DFT results

## Cs3FeBr5 (space group I4/mcm), Ga-on-Fe substitution (Ga_Fe), 1/4 substitution
SOGGA results
calculated widest band gap in the vicinity of the Fermi level: 1.812 eV
calculated occupied-unoccupied gap: 0.000 eV

## BaPbHf2O6 (space group Amm2), In substituting for Pb, 1 in 4
HISS results
remark: doubtful
calculated widest band gap in the vicinity of the Fermi level: 2.110 eV

## BaMnCO3F2 (space group P6_3/m), neutral Mn-site vacancy (V_Mn), supercell of 48 atoms
r2SCAN+rVV10 results
calculated widest band gap in the vicinity of the Fermi level: 1.353 eV
calculated occupied-unoccupied gap: 0.000 eV

## trirutile NiTa2O6, Mn-on-Ta substitution (Mn_Ta), 1/8 substitution
DFT (PBEsol) results
calculated widest band gap in the vicinity of the Fermi level: 0.373 eV
calculated occupied-unoccupied gap: 0.000 eV

## MnTe2S6 (space group C2/m), neutral F in an interstitial position (F_i), supercell of 27 atoms
HSEsol results
calculated widest band gap in the vicinity of the Fermi level: 0.508 eV
calculated occupied-unoccupied gap: 0.508 eV
net magnetic moment of the simulation cell (spin only): 10 μ_B
maximum local spin moment: 3.870 μ_B

## Hg3S2F2 (space group I2_13)
r2SCAN-L results
calculated widest band gap in the vicinity of the Fermi level: 2.011 eV
calculated occupied-unoccupied gap: 2.011 eV

## 2H-MoSe2, Ca-on-Mo substitution (Ca_Mo), x_Ca = 5.56%
HSE06+D3(BJ) results
remark: doubtful: the moment doesn't fit the electron count, so bands are partly filled on this k-mesh
calculated widest band gap in the vicinity of the Fermi level: 0.216 eV
calculated occupied-unoccupied gap: 0.000 eV
net magnetic moment of the simulation cell (spin only): 1.006 μ_B
maximum local spin moment: 0.183 μ_B
observed: undoped MoSe2 (2H, P63/mmc): band gap 1.1 eV (indirect, bulk)

## Hg2Zn2OF6 (space group Fd-3m)
WC results
calculated widest band gap in the vicinity of the Fermi level: 1.038 eV
calculated occupied-unoccupied gap: 1.038 eV